Relaxed structures from a DFT study of Co at the coincidence interface of Ir(111) with β-Si3N4(0001)

They can include metastable forms and reference structures, such as a clean host or a free molecule. Learned potentials proposed many of the starting structures, and made any amorphous part.

A slab (CoIr124N96Si72, net moment 2.4 μB), relaxed in r2SCAN with the first 67 atoms held:
293
Lattice="13.5935 0 0 -6.7967 11.7723 0 0 0 34.08" pbc="T T F"
N 4.512 0.007 15.265
N 11.263 1.143 15.309
N 2.021 1.412 15.267
N 6.974 1.462 15.267
Si 5.238 1.579 15.294
N 4.63 4.959 15.343
N 0.153 5.286 15.309
N 8.916 5.365 15.309
N -2.256 8.92 15.267
N 1.944 9.202 15.343
N 6.962 9.406 15.343
Si -1.286 10.365 15.294
Si -4.009 11.622 15.294
Si -1.24 2.526 15.41
Si 9.57 3.73 15.41
Si -1.59 5.539 15.41
Si 5.612 6.444 15.424
Si 2.74 7.608 15.424
Si 5.184 9.514 15.424
N 11.308 3.931 15.517
N 4.512 7.856 15.495
Si 10.638 0.276 16.682
Si 7.883 1.437 16.733
Si 1.588 2.211 16.733
N 4.718 2.366 16.71
N 2.419 3.825 16.675
Si 4.221 4.007 16.731
Si 1.216 5.178 16.682
Si 8.479 6.34 16.682
N 6.784 6.451 16.665
N 2.16 6.59 16.665
N -4.545 8.058 16.675
Si -2.731 8.146 16.733
Si 7.99 9.528 16.731
Si 1.325 10.032 16.731
N -0.345 10.422 16.71
N 4.593 10.525 16.665
N -4.431 10.778 16.71
N 2.068 11.683 16.675
N -0.155 2.509 16.801
N 9.012 2.798 16.801
N -2.118 6.487 16.801
Ir 4.514 1.592 18.641
Ir 10.074 1.666 18.585
Ir 0.295 3.995 18.585
Ir 9.963 6.134 18.585
Ir -3.658 10.989 18.641
Ir -0.913 10.986 18.641
Ir -0.835 1.588 18.661
Ir 8.554 3.848 18.661
Ir 7.115 6.255 18.73
Ir -0.98 6.359 18.661
Ir 1.825 6.401 18.73
Ir 4.596 10.91 18.73
Ir 11.308 3.931 18.84
Ir 3.032 3.961 18.783
Ir 5.827 3.951 18.783
Ir 8.624 8.521 18.783
Ir 0.473 8.669 18.783
Ir 7.236 10.947 18.783
Ir 1.879 11.084 18.783
Ir 1.815 1.53 18.889
Ir 7.179 1.582 18.889
Ir 4.49 6.31 18.857
Ir 3.184 8.647 18.857
Ir 5.862 8.61 18.857
Ir -2.255 8.682 18.889
N 4.511 0.007 6.5
N 11.309 3.932 6.518
N 4.512 7.855 6.518
N 11.291 1.085 6.721
N 2.057 1.45 6.713
N 6.988 1.411 6.713
N 4.493 5.014 6.717
N 0.189 5.34 6.721
N 8.852 5.37 6.721
N -2.306 8.932 6.713
N 2.061 9.293 6.717
N 6.983 9.26 6.717
Si 2.811 0.054 6.941
Si 5.402 1.457 6.94
Si -1.475 10.283 6.941
Si 12.119 2.436 6.957
Si 9.608 3.977 6.957
Si -1.395 5.381 6.957
Si 5.325 6.362 6.956
Si 2.812 7.898 6.956
Si 5.399 9.306 6.956
N 9.045 0.006 8.084
Si 10.799 0.193 8.062
Si 8.006 1.433 8.054
Si 1.53 2.32 8.054
N 4.709 2.466 8.138
N 2.247 3.933 8.083
Si 4.002 4.12 8.057
Si 1.208 5.36 8.062
Si 8.326 6.242 8.062
N 9.041 7.855 8.084
Si -2.797 8.041 8.054
Si 8.002 9.281 8.057
Si 1.533 10.165 8.057
N -0.255 10.38 8.138
N -4.512 10.721 8.139
N -0.257 2.537 8.156
N 9.087 2.872 8.156
N -2.091 6.385 8.156
N 6.541 6.459 8.157
N 2.288 6.797 8.157
N 4.707 10.31 8.156
N 4.512 0.007 9.528
N 11.334 1.014 9.581
N 1.973 1.447 9.57
N 7.028 1.486 9.57
Si 5.262 1.638 9.602
Si -1.248 2.468 9.624
Si 9.524 3.765 9.624
N 11.309 3.931 9.559
N 4.535 4.943 9.578
N 0.229 5.412 9.581
N 8.77 5.368 9.581
Si -1.536 5.561 9.624
Si 5.549 6.394 9.624
Si 2.728 7.689 9.624
N 4.512 7.855 9.558
N -2.262 8.861 9.57
N 1.978 9.292 9.578
N 7.023 9.331 9.578
Si 5.26 9.484 9.624
Si -1.248 10.315 9.602
Si -4.072 11.614 9.602
N 9.046 0.005 11.025
Si 10.808 0.187 11.015
Si 8.008 1.441 11.005
Si 1.522 2.318 11.004
N -0.25 2.49 11.047
N 4.748 2.5 11.02
N 9.043 2.89 11.048
N 2.247 3.935 11.025
Si 4.01 4.12 11.015
Si 1.209 5.37 11.015
Si 8.316 6.237 11.015
N -2.053 6.414 11.048
N 6.546 6.41 11.046
N 2.243 6.816 11.046
N 9.04 7.854 11.025
Si -2.791 8.035 11.004
Si 7.998 9.288 11.015
Si 1.528 10.158 11.015
N -0.244 10.328 11.02
N 4.746 10.34 11.046
N -4.563 10.738 11.019
N 4.512 0.007 12.428
N 2 1.443 12.444
N 7.012 1.465 12.444
N -2.273 8.886 12.444
N 11.325 1.044 12.458
Si 5.238 1.629 12.451
Si -1.246 2.492 12.493
Si 9.543 3.751 12.493
N 11.309 3.931 12.507
N 4.529 4.974 12.464
N 0.208 5.389 12.458
N 8.799 5.361 12.458
Si -1.558 5.55 12.493
Si 5.557 6.423 12.495
Si 2.749 7.667 12.495
N 4.512 7.856 12.5
N 2.008 9.282 12.464
N 6.999 9.311 12.464
Si 5.23 9.476 12.495
Si -1.244 10.34 12.451
Si -4.052 11.598 12.45
Si 10.815 0.194 13.894
Si 8.011 1.446 13.878
Si 1.517 2.318 13.878
N -0.255 2.484 13.935
N 4.744 2.499 13.878
N 9.041 2.897 13.935
N 2.251 3.94 13.936
Si 4.032 4.121 13.905
Si 1.199 5.372 13.894
Si 8.319 6.228 13.894
N -2.047 6.412 13.935
N 6.559 6.425 13.921
N 2.25 6.797 13.922
N 9.033 7.855 13.936
Si -2.789 8.03 13.878
Si 7.987 9.307 13.904
Si 1.518 10.139 13.905
N -0.243 10.333 13.878
N 4.727 10.344 13.921
N -4.558 10.734 13.878
N 2.252 11.771 13.936
Ir 11.318 0.82 20.842
Ir 0.405 5.49 20.846
Ir 8.612 5.476 20.843
Ir 3.197 0.764 20.948
Ir -2.287 10.258 20.95
Ir 0.422 0.787 20.993
Ir 5.828 0.762 20.951
Ir 8.602 0.818 21.021
Ir -0.931 3.14 21.004
Ir 1.762 3.139 21.021
Ir 4.485 3.138 20.956
Ir 9.948 3.148 21.003
Ir 7.237 3.155 20.994
Ir -2.278 5.497 21.003
Ir 3.107 5.496 20.974
Ir 5.864 5.467 20.984
Ir -3.624 7.825 21.017
Ir -0.919 7.844 20.999
Ir 7.252 7.819 20.97
Ir 1.772 7.866 20.987
Ir 4.511 7.852 21.019
Ir -4.985 10.186 20.954
Ir 0.445 10.23 20.955
Ir 3.17 10.241 20.971
Ir 5.9 10.218 20.984
Ir 1.79 0.003 23.193
Ir 4.512 0.004 23.215
Ir 7.231 0.007 23.176
Ir 0.422 2.353 23.204
Ir 3.149 2.355 23.18
Ir 5.869 2.364 23.195
Ir 8.591 2.372 23.203
Ir 11.303 2.353 23.185
Ir -0.91 4.716 23.188
Ir 1.792 4.728 23.198
Ir 4.491 4.713 23.19
Ir 7.219 4.725 23.194
Ir 9.949 4.721 23.182
Ir -2.272 7.06 23.204
Ir 0.451 7.064 23.207
Ir 3.142 7.074 23.201
Ir 5.869 7.054 23.193
Ir 8.582 7.063 23.187
Ir -3.637 9.418 23.176
Ir -0.92 9.42 23.196
Ir 1.794 9.424 23.191
Ir 4.526 9.426 23.194
Ir 7.242 9.414 23.183
Ir 3.157 11.769 23.186
Ir 5.867 11.762 23.194
Ir 1.791 1.57 25.406
Ir 4.509 1.566 25.386
Ir 7.229 1.579 25.411
Ir 9.95 1.582 25.391
Ir 12.662 1.566 25.397
Ir 0.434 3.945 25.391
Ir 3.134 3.944 25.393
Ir 5.868 3.934 25.398
Ir 8.589 3.932 25.401
Ir 11.31 3.931 25.402
Ir -0.908 6.281 25.404
Co 1.79 6.281 25.405
Ir 4.495 6.284 25.401
Ir 7.243 6.28 25.398
Ir 9.944 6.279 25.387
Ir -2.281 8.638 25.405
Ir 0.442 8.62 25.398
Ir 3.147 8.623 25.399
Ir 5.875 8.635 25.395
Ir 8.597 8.631 25.391
Ir -3.642 10.987 25.386
Ir -0.928 11.005 25.386
Ir 1.797 10.998 25.394
Ir 4.517 11.004 25.399
Ir 7.232 10.99 25.395
Ir 0.464 5.511 27.541
Ir 3.123 5.511 27.535
Ir 1.79 7.823 27.537
Ir 0.437 0.787 27.578
Ir 3.154 0.789 27.572
Ir 5.871 0.788 27.576
Ir 8.589 0.789 27.571
Ir 11.302 0.788 27.574
Ir -0.93 3.144 27.567
Ir 1.787 3.147 27.558
Ir 4.512 3.144 27.55
Ir 7.222 3.146 27.576
Ir 9.959 3.149 27.574
Ir -2.289 5.493 27.569
Ir 5.875 5.496 27.567
Ir 8.59 5.499 27.575
Ir 4.506 7.849 27.563
Ir 7.229 7.849 27.564
Ir -3.635 7.851 27.569
Ir -0.92 7.852 27.565
Ir -5.007 10.207 27.558
Ir -2.284 10.207 27.573
Ir 0.434 10.204 27.55
Ir 3.157 10.209 27.559
Ir 5.875 10.208 27.57

A slab (CoIr124N96Si72, net moment 2.1 μB), relaxed in r2SCAN with the first 67 atoms held:
293
Lattice="13.5935 0 0 -6.7967 11.7723 0 0 0 34.08" pbc="T T F"
N 4.512 0.007 15.265
N 11.263 1.143 15.309
N 2.021 1.412 15.267
N 6.974 1.462 15.267
Si 5.238 1.579 15.294
N 4.63 4.959 15.343
N 0.153 5.286 15.309
N 8.916 5.365 15.309
N -2.256 8.92 15.267
N 1.944 9.202 15.343
N 6.962 9.406 15.343
Si -1.286 10.365 15.294
Si -4.009 11.622 15.294
Si -1.24 2.526 15.41
Si 9.57 3.73 15.41
Si -1.59 5.539 15.41
Si 5.612 6.444 15.424
Si 2.74 7.608 15.424
Si 5.184 9.514 15.424
N 11.308 3.931 15.517
N 4.512 7.856 15.495
Si 10.638 0.276 16.682
Si 7.883 1.437 16.733
Si 1.588 2.211 16.733
N 4.718 2.366 16.71
N 2.419 3.825 16.675
Si 4.221 4.007 16.731
Si 1.216 5.178 16.682
Si 8.479 6.34 16.682
N 6.784 6.451 16.665
N 2.16 6.59 16.665
N -4.545 8.058 16.675
Si -2.731 8.146 16.733
Si 7.99 9.528 16.731
Si 1.325 10.032 16.731
N -0.345 10.422 16.71
N 4.593 10.525 16.665
N -4.431 10.778 16.71
N 2.068 11.683 16.675
N -0.155 2.509 16.801
N 9.012 2.798 16.801
N -2.118 6.487 16.801
Ir 4.514 1.592 18.641
Ir 10.074 1.666 18.585
Ir 0.295 3.995 18.585
Ir 9.963 6.134 18.585
Ir -3.658 10.989 18.641
Ir -0.913 10.986 18.641
Ir -0.835 1.588 18.661
Ir 8.554 3.848 18.661
Ir 7.115 6.255 18.73
Ir -0.98 6.359 18.661
Ir 1.825 6.401 18.73
Ir 4.596 10.91 18.73
Ir 11.308 3.931 18.84
Ir 3.032 3.961 18.783
Ir 5.827 3.951 18.783
Ir 8.624 8.521 18.783
Ir 0.473 8.669 18.783
Ir 7.236 10.947 18.783
Ir 1.879 11.084 18.783
Ir 1.815 1.53 18.889
Ir 7.179 1.582 18.889
Ir 4.49 6.31 18.857
Ir 3.184 8.647 18.857
Ir 5.862 8.61 18.857
Ir -2.255 8.682 18.889
N 4.512 0.007 6.501
N 11.309 3.932 6.519
N 4.512 7.855 6.519
N 11.291 1.085 6.722
N 2.057 1.45 6.713
N 6.988 1.412 6.713
N 4.493 5.014 6.718
N 0.189 5.34 6.722
N 8.852 5.37 6.721
N -2.306 8.932 6.713
N 2.061 9.293 6.718
N 6.983 9.26 6.718
Si 2.811 0.054 6.941
Si 5.403 1.457 6.941
Si -1.474 10.283 6.941
Si 12.12 2.436 6.957
Si 9.608 3.977 6.957
Si -1.395 5.381 6.957
Si 5.325 6.362 6.957
Si 2.812 7.898 6.957
Si 5.399 9.306 6.957
N 9.045 0.006 8.084
Si 10.8 0.193 8.063
Si 8.006 1.433 8.055
Si 1.531 2.321 8.055
N 4.71 2.466 8.139
N 2.247 3.933 8.084
Si 4.002 4.121 8.058
Si 1.207 5.36 8.063
Si 8.326 6.241 8.063
N 9.041 7.855 8.084
Si -2.797 8.041 8.055
Si 8.002 9.281 8.058
Si 1.533 10.165 8.058
N -0.255 10.38 8.139
N -4.512 10.721 8.139
N -0.256 2.537 8.156
N 9.087 2.872 8.156
N -2.091 6.385 8.156
N 6.541 6.459 8.157
N 2.288 6.797 8.157
N 4.707 10.311 8.157
N 4.512 0.007 9.529
N 11.335 1.014 9.581
N 1.973 1.447 9.571
N 7.028 1.486 9.571
Si 5.262 1.638 9.603
Si -1.248 2.469 9.625
Si 9.524 3.765 9.625
N 11.309 3.932 9.559
N 4.535 4.943 9.579
N 0.229 5.413 9.581
N 8.769 5.367 9.581
Si -1.536 5.561 9.625
Si 5.549 6.394 9.624
Si 2.728 7.689 9.624
N 4.512 7.856 9.558
N -2.262 8.861 9.571
N 1.978 9.292 9.579
N 7.023 9.332 9.579
Si 5.26 9.484 9.624
Si -1.247 10.315 9.603
Si -4.072 11.614 9.603
N 9.046 0.005 11.025
Si 10.808 0.187 11.016
Si 8.008 1.441 11.005
Si 1.522 2.319 11.005
N -0.25 2.49 11.048
N 4.749 2.501 11.02
N 9.043 2.89 11.048
N 2.247 3.935 11.025
Si 4.01 4.12 11.015
Si 1.208 5.37 11.015
Si 8.316 6.237 11.016
N -2.053 6.414 11.048
N 6.547 6.411 11.047
N 2.243 6.816 11.047
N 9.04 7.854 11.025
Si -2.791 8.035 11.005
Si 7.998 9.288 11.015
Si 1.528 10.158 11.015
N -0.244 10.328 11.02
N 4.746 10.34 11.047
N -4.562 10.738 11.02
N 4.512 0.007 12.428
N 2 1.444 12.444
N 7.012 1.465 12.445
N -2.273 8.886 12.444
N 11.325 1.044 12.459
Si 5.238 1.629 12.451
Si -1.246 2.493 12.494
Si 9.543 3.751 12.494
N 11.309 3.931 12.507
N 4.529 4.974 12.465
N 0.208 5.389 12.459
N 8.8 5.361 12.459
Si -1.558 5.55 12.494
Si 5.557 6.423 12.495
Si 2.749 7.667 12.495
N 4.512 7.856 12.5
N 2.008 9.282 12.465
N 6.999 9.311 12.465
Si 5.23 9.477 12.495
Si -1.243 10.34 12.451
Si -4.052 11.598 12.451
Si 10.815 0.194 13.895
Si 8.011 1.446 13.879
Si 1.517 2.318 13.879
N -0.255 2.485 13.935
N 4.743 2.499 13.879
N 9.041 2.897 13.935
N 2.251 3.941 13.936
Si 4.032 4.121 13.905
Si 1.199 5.372 13.895
Si 8.319 6.228 13.895
N -2.047 6.413 13.935
N 6.559 6.426 13.922
N 2.25 6.797 13.922
N 9.033 7.855 13.936
Si -2.789 8.03 13.879
Si 7.987 9.307 13.905
Si 1.518 10.139 13.905
N -0.243 10.333 13.878
N 4.727 10.344 13.922
N -4.558 10.734 13.878
N 2.252 11.771 13.936
Ir 11.318 0.819 20.841
Ir 0.404 5.487 20.845
Ir 8.613 5.475 20.843
Ir 5.829 0.761 20.95
Ir 0.423 0.786 20.994
Ir 3.197 0.765 20.95
Ir 8.602 0.816 21.024
Ir -0.933 3.137 21.009
Ir 1.763 3.137 21.02
Ir 4.489 3.135 20.961
Ir 9.947 3.146 21.002
Ir 7.24 3.154 20.994
Ir -2.278 5.496 21.003
Ir 3.113 5.492 20.971
Ir 5.866 5.467 20.984
Ir -3.624 7.824 21.018
Ir -0.919 7.837 20.996
Ir 4.513 7.85 21.018
Ir 7.253 7.818 20.97
Ir 1.772 7.873 20.986
Ir -4.984 10.185 20.953
Ir 0.444 10.233 20.953
Ir 3.172 10.244 20.97
Ir 5.899 10.217 20.984
Ir -2.285 10.257 20.951
Ir 1.791 -0.001 23.195
Ir 4.515 0.004 23.215
Ir 7.232 0.009 23.18
Ir 9.955 -0.001 23.192
Ir 0.423 2.35 23.204
Ir 3.149 2.352 23.182
Ir 5.865 2.365 23.188
Ir 8.592 2.37 23.207
Ir 11.307 2.352 23.179
Ir -0.918 4.711 23.187
Ir 1.794 4.722 23.189
Ir 4.5 4.708 23.189
Ir 7.221 4.721 23.195
Ir 9.948 4.717 23.183
Ir -2.273 7.06 23.205
Ir 0.448 7.07 23.198
Ir 3.144 7.076 23.196
Ir 5.87 7.053 23.193
Ir 8.583 7.062 23.189
Ir -3.638 9.419 23.177
Ir -0.918 9.422 23.195
Ir 1.795 9.431 23.178
Ir 4.524 9.426 23.193
Ir 7.243 9.414 23.185
Ir 5.866 11.763 23.193
Ir 1.791 1.57 25.41
Ir 4.509 1.573 25.387
Ir 7.239 1.571 25.425
Ir 9.941 1.574 25.408
Ir 12.664 1.572 25.4
Ir 0.427 3.928 25.392
Ir 3.145 3.926 25.395
Ir 5.872 3.925 25.398
Ir 8.59 3.923 25.411
Ir 11.309 3.924 25.401
Ir -0.92 6.281 25.402
Ir 1.789 6.284 25.406
Ir 4.51 6.282 25.402
Ir 7.236 6.277 25.402
Ir 9.954 6.276 25.392
Ir -2.278 8.639 25.41
Ir 0.439 8.639 25.401
Ir 3.151 8.641 25.399
Ir 5.874 8.636 25.4
Ir 8.598 8.629 25.394
Ir -3.637 10.989 25.386
Ir -0.916 11.005 25.395
Ir 1.797 11.014 25.411
Ir 4.508 11.003 25.409
Ir 7.23 10.992 25.397
Ir 0.439 0.783 27.58
Ir 3.156 0.785 27.573
Ir 5.871 0.782 27.567
Co 8.591 0.79 27.555
Ir 11.306 0.783 27.566
Ir -0.932 3.141 27.574
Ir 1.788 3.139 27.572
Ir 4.517 3.142 27.558
Ir 7.228 3.146 27.567
Ir 9.955 3.149 27.565
Ir -2.282 5.493 27.575
Ir 0.441 5.491 27.575
Ir 3.148 5.494 27.568
Ir 5.87 5.496 27.574
Ir 8.592 5.498 27.575
Ir 4.516 7.848 27.574
Ir -3.64 7.852 27.57
Ir -0.927 7.851 27.577
Ir 1.79 7.858 27.573
Ir 7.235 7.85 27.565
Ir -5.006 10.204 27.557
Ir -2.283 10.209 27.578
Ir 0.43 10.204 27.551
Ir 3.162 10.205 27.558
Ir 5.874 10.211 27.575

A slab (CoIr125N96Si72, net moment 1 μB), relaxed in r2SCAN with the first 67 atoms held:
294
Lattice="13.5935 0 0 -6.7967 11.7723 0 0 0 34.08" pbc="T T F"
N 4.512 0.007 15.265
N 11.263 1.143 15.309
N 2.021 1.412 15.267
N 6.974 1.462 15.267
Si 5.238 1.579 15.294
N 4.63 4.959 15.343
N 0.153 5.286 15.309
N 8.916 5.365 15.309
N -2.256 8.92 15.267
N 1.944 9.202 15.343
N 6.962 9.406 15.343
Si -1.286 10.365 15.294
Si -4.009 11.622 15.294
Si -1.24 2.526 15.41
Si 9.57 3.73 15.41
Si -1.59 5.539 15.41
Si 5.612 6.444 15.424
Si 2.74 7.608 15.424
Si 5.184 9.514 15.424
N 11.308 3.931 15.517
N 4.512 7.856 15.495
Si 10.638 0.276 16.682
Si 7.883 1.437 16.733
Si 1.588 2.211 16.733
N 4.718 2.366 16.71
N 2.419 3.825 16.675
Si 4.221 4.007 16.731
Si 1.216 5.178 16.682
Si 8.479 6.34 16.682
N 6.784 6.451 16.665
N 2.16 6.59 16.665
N -4.545 8.058 16.675
Si -2.731 8.146 16.733
Si 7.99 9.528 16.731
Si 1.325 10.032 16.731
N -0.345 10.422 16.71
N 4.593 10.525 16.665
N -4.431 10.778 16.71
N 2.068 11.683 16.675
N -0.155 2.509 16.801
N 9.012 2.798 16.801
N -2.118 6.487 16.801
Ir 4.514 1.592 18.641
Ir 10.074 1.666 18.585
Ir 0.295 3.995 18.585
Ir 9.963 6.134 18.585
Ir -3.658 10.989 18.641
Ir -0.913 10.986 18.641
Ir -0.835 1.588 18.661
Ir 8.554 3.848 18.661
Ir 7.115 6.255 18.73
Ir -0.98 6.359 18.661
Ir 1.825 6.401 18.73
Ir 4.596 10.91 18.73
Ir 11.308 3.931 18.84
Ir 3.032 3.961 18.783
Ir 5.827 3.951 18.783
Ir 8.624 8.521 18.783
Ir 0.473 8.669 18.783
Ir 7.236 10.947 18.783
Ir 1.879 11.084 18.783
Ir 1.815 1.53 18.889
Ir 7.179 1.582 18.889
Ir 4.49 6.31 18.857
Ir 3.184 8.647 18.857
Ir 5.862 8.61 18.857
Ir -2.255 8.682 18.889
Co 6.287 3.664 6.286
N 4.543 0.055 6.507
N 11.307 3.948 6.524
N 4.519 7.787 6.534
N 11.283 1.105 6.707
N 2.067 1.449 6.704
N 0.201 5.348 6.713
N 8.697 5.257 6.729
Si 5.602 6.308 6.71
N -2.294 8.965 6.722
N 6.967 9.249 6.716
N 2.066 9.269 6.731
Si 5.283 1.657 6.82
N 6.956 1.824 6.761
N 4.813 4.806 6.782
Si 2.834 0.059 6.94
Si 12.125 2.444 6.954
Si 9.62 3.962 6.99
Si -1.38 5.389 6.956
Si 2.85 7.887 6.972
Si 5.38 9.248 6.954
Si -1.478 10.327 6.955
N 9.016 0.031 8.031
Si 10.793 0.193 8.039
Si 1.542 2.319 8.047
Si -2.793 8.051 8.048
Si 7.997 9.269 8.042
Si 1.535 10.165 8.05
Si 8.006 1.486 8.082
N -0.249 2.541 8.149
N 2.256 3.944 8.058
Si 4.011 4.085 8.121
Si 1.215 5.367 8.061
Si 8.305 6.231 8.079
N -2.101 6.381 8.144
N 9.051 7.838 8.056
N 4.696 10.306 8.137
N -0.247 10.428 8.136
N -4.508 10.717 8.126
N 4.611 2.418 8.233
N 9.141 2.86 8.199
N 6.56 6.474 8.181
N 2.32 6.772 8.158
N 11.334 1.009 9.567
N 1.964 1.441 9.566
N 7.015 1.485 9.571
Si 5.235 1.609 9.621
Si -1.242 2.462 9.62
N -2.268 3.933 9.567
N 4.526 4.961 9.585
N 0.233 5.419 9.575
N 8.79 5.364 9.589
Si -1.531 5.563 9.623
Si 5.552 6.413 9.593
Si 2.74 7.689 9.623
N 4.512 7.872 9.563
N -2.252 8.853 9.566
N 1.975 9.294 9.572
N 7.026 9.336 9.57
Si 5.26 9.493 9.614
Si -1.247 10.314 9.605
Si -4.081 11.603 9.6
N -2.296 11.753 9.55
Si 9.548 3.768 9.654
N 9.046 0.005 11.011
Si 10.81 0.187 11.008
Si 8.005 1.438 11.007
Si 1.523 2.315 11.002
N -0.25 2.485 11.046
N 4.747 2.497 11.038
N 2.248 3.934 11.017
Si 4.014 4.121 11.022
Si 1.212 5.373 11.013
Si 8.31 6.238 11.016
N -2.05 6.414 11.045
N 6.542 6.412 11.04
N 2.244 6.819 11.045
N 9.04 7.854 11.018
Si -2.791 8.033 11.002
Si 7.994 9.287 11.011
Si 1.528 10.156 11.012
N -0.243 10.326 11.021
N 4.75 10.345 11.042
N -4.569 10.736 11.021
N 9.045 2.887 11.06
N 4.512 0.006 12.434
N 2 1.442 12.443
N 7.012 1.461 12.447
N -2.273 8.885 12.442
N 11.323 1.044 12.454
Si 5.237 1.629 12.461
Si -1.247 2.492 12.492
Si 9.541 3.753 12.503
N 11.308 3.932 12.508
N 4.529 4.976 12.468
N 0.209 5.389 12.455
N 8.798 5.362 12.46
Si -1.557 5.55 12.493
Si 5.559 6.425 12.488
Si 2.751 7.668 12.495
N 4.512 7.857 12.501
N 2.01 9.283 12.463
N 6.998 9.309 12.462
Si 5.23 9.477 12.491
Si -1.244 10.339 12.452
Si -4.053 11.596 12.45
Si 10.816 0.194 13.893
Si 8.012 1.444 13.88
Si 1.517 2.317 13.878
N -0.256 2.484 13.934
N 4.743 2.5 13.885
N 9.04 2.897 13.939
N 2.251 3.94 13.934
Si 4.031 4.122 13.907
Si 1.199 5.372 13.894
Si 8.316 6.229 13.896
N -2.046 6.413 13.934
N 6.558 6.426 13.921
N 2.249 6.798 13.921
N 9.032 7.855 13.934
Si -2.789 8.03 13.878
Si 7.985 9.307 13.903
Si 1.518 10.139 13.904
N -0.242 10.332 13.878
N 4.728 10.344 13.92
N -4.559 10.734 13.878
N 2.253 11.77 13.933
Ir 11.317 0.819 20.843
Ir 0.403 5.488 20.844
Ir 8.612 5.475 20.844
Ir 0.422 0.787 20.996
Ir 3.198 0.764 20.951
Ir 5.829 0.762 20.952
Ir 8.602 0.817 21.022
Ir -0.931 3.138 21.004
Ir 1.762 3.138 21.019
Ir 4.485 3.136 20.956
Ir 9.948 3.147 21.004
Ir 7.238 3.155 20.995
Ir -2.279 5.496 21.004
Ir 3.112 5.493 20.971
Ir 5.866 5.467 20.984
Ir -3.624 7.824 21.019
Ir -0.919 7.839 20.997
Ir 7.252 7.818 20.971
Ir 1.772 7.871 20.983
Ir 4.512 7.851 21.02
Ir -4.985 10.185 20.954
Ir 0.443 10.232 20.955
Ir 3.17 10.242 20.972
Ir 5.899 10.217 20.985
Ir -2.286 10.257 20.953
Ir 1.79 0 23.196
Ir 4.512 0.003 23.216
Ir 7.23 0.009 23.179
Ir 9.955 -0.001 23.189
Ir 0.422 2.351 23.202
Ir 3.149 2.354 23.18
Ir 5.869 2.363 23.197
Ir 8.591 2.372 23.204
Ir 11.303 2.352 23.187
Ir -0.918 4.71 23.184
Ir 1.793 4.722 23.189
Ir 4.499 4.707 23.186
Ir 7.221 4.724 23.196
Ir 9.948 4.72 23.185
Ir -2.273 7.059 23.204
Ir 0.449 7.069 23.196
Ir 3.142 7.075 23.193
Ir 5.87 7.054 23.193
Ir 8.582 7.062 23.19
Ir -3.638 9.418 23.178
Ir -0.92 9.421 23.196
Ir 1.795 9.436 23.186
Ir 4.526 9.426 23.194
Ir 7.243 9.414 23.186
Ir 5.867 11.762 23.195
Ir 1.791 1.57 25.412
Ir 4.506 1.572 25.39
Ir 7.227 1.578 25.413
Ir 9.952 1.58 25.392
Ir 12.665 1.572 25.403
Ir 0.427 3.929 25.391
Ir 3.143 3.927 25.394
Ir 5.871 3.93 25.4
Ir 8.589 3.933 25.403
Ir 11.309 3.928 25.403
Ir -0.921 6.281 25.403
Ir 1.788 6.282 25.404
Ir 4.51 6.282 25.403
Ir 7.235 6.279 25.404
Ir 9.953 6.277 25.393
Ir -2.28 8.638 25.413
Ir 0.435 8.637 25.401
Ir 3.154 8.639 25.401
Ir 5.874 8.636 25.402
Ir 8.597 8.629 25.395
Ir -3.639 10.988 25.391
Ir -0.924 10.999 25.39
Ir 1.797 11.002 25.395
Ir 4.514 10.998 25.404
Ir 7.23 10.991 25.4
Ir 0.436 0.785 27.582
Ir 3.156 0.786 27.575
Ir 5.869 0.786 27.576
Ir 8.59 0.795 27.574
Ir 11.304 0.787 27.575
Ir -0.929 3.146 27.576
Ir 1.787 3.139 27.573
Ir 4.513 3.146 27.56
Ir 7.228 3.143 27.579
Ir 9.953 3.146 27.577
Ir -2.284 5.491 27.577
Ir 0.438 5.495 27.576
Ir 3.149 5.498 27.569
Ir 5.871 5.494 27.576
Ir 8.591 5.501 27.576
Ir -3.638 7.85 27.573
Ir 7.231 7.848 27.569
Ir -0.926 7.855 27.579
Ir 1.79 7.852 27.575
Ir 4.512 7.852 27.576
Ir -5.007 10.206 27.56
Ir -2.285 10.209 27.578
Ir 0.437 10.205 27.56
Ir 3.155 10.209 27.569
Ir 5.876 10.21 27.575
